First-principles data

rev-vdW-DF2 run on SiH2F adsorbed on Si/Ti-terminated C54-TiSi2(131) (axes a < b < c) finished: shortest bond from adsorbate Si to surface Si = 2.48 Å, shortest bond from adsorbate Si to surface Ti = 2.72 Å, shortest bond from adsorbate H to surface Ti = 1.92 Å, F-Si bond length within the adsorbate = 1.63 Å, longest Si-H bond length within the adsorbate = 1.65 Å
rev-vdW-DF2 run on atomic Si adsorbed on Si-terminated hexagonal MoSi2(10-11) finished: shortest bond from adsorbate Si to surface Si = 2.40 Å, shortest bond from adsorbate Si to surface Mo = 2.88 Å
rev-vdW-DF2 run on SiFCH3 adspecies on the Si-terminated (011) surface of PtSi (cell axes b < a < c) finished: shortest bond from adsorbate Si to surface Si = 2.41 Å, C-H bond length within the adsorbate = 1.10 Å, C-Si bond length within the adsorbate = 1.87 Å, Si-F bond length within the adsorbate = 1.62 Å
rev-vdW-DF2 run on SiH3SiHSiH3(ads) on NbSi2(10-12) with Si termination (remark: some starts fell apart, so it may be short-lived) finished: shortest bond from adsorbate Si to surface Si = 2.31 Å, shortest bond from adsorbate Si to surface Nb = 2.62 Å, shortest bond from adsorbate H to surface Nb = 1.90 Å, longest Si-H bond length within the adsorbate = 1.77 Å, longest Si-Si bond length within the adsorbate = 2.57 Å
rev-vdW-DF2 run on SiH3 adsorbed on (111)-oriented, Ni/Si-terminated NiSi after prior adsorption of 5.2 CH3 per nm², lateral cell area: 1.16 nm² finished: shortest bond from adsorbate Si to surface Si = 2.32 Å, shortest bond from adsorbate Si to surface Ni = 2.34 Å, shortest bond from adsorbate H to surface Ni = 1.62 Å, longest Si-H bond length within the adsorbate = 1.61 Å
rev-vdW-DF2 run on SiH3Cl adsorbed on Si-terminated TaSi2(10-12) finished: shortest bond from adsorbate Si to surface Si = 2.63 Å, shortest bond from adsorbate Si to surface Ta = 2.70 Å, shortest bond from adsorbate H to surface Ta = 1.90 Å, longest Si-H bond length within the adsorbate = 1.72 Å, Si-Cl bond length within the adsorbate = 2.12 Å
rev-vdW-DF2 run on surface-bound SiClCH3 on (210)-oriented TiSi (silicon termination, axial lengths b < c < a) finished: shortest bond from adsorbate Si to surface Si = 2.45 Å, shortest bond from adsorbate Si to surface Ti = 2.47 Å, shortest bond from adsorbate Cl to surface Ti = 2.51 Å, C-H bond length within the adsorbate = 1.10 Å, C-Si bond length within the adsorbate = 1.89 Å, Si-Cl bond length within the adsorbate = 2.28 Å
rev-vdW-DF2 run on cyclo[CH(Si)CHCHCHCH] adsorbate on tetragonal WSi2(112) with Si termination (remark: some starts fell apart, so it may be short-lived) finished: shortest bond from adsorbate Si to surface Si = 2.31 Å, shortest bond from adsorbate Si to surface W = 2.50 Å, shortest bond from adsorbate C to surface Si = 1.93 Å, Si-C bond length within the adsorbate = 1.98 Å, longest C-C bond length within the adsorbate = 1.56 Å
rev-vdW-DF2 run on SiBr2I adsorbed on Si-terminated Mo5Si3(110) finished: shortest bond from adsorbate Si to surface Si = 2.52 Å, shortest bond from adsorbate Br to surface Mo = 2.64 Å, shortest bond from adsorbate I to surface Mo = 2.81 Å, longest Br-Si bond length within the adsorbate = 2.71 Å, Si-I bond length within the adsorbate = 2.90 Å
rev-vdW-DF2 run on SiCl2F adsorbed on Si-terminated NiSi2(111) finished: shortest bond from adsorbate Si to surface Si = 2.34 Å, F-Si bond length within the adsorbate = 1.60 Å, Si-Cl bond length within the adsorbate = 2.06 Å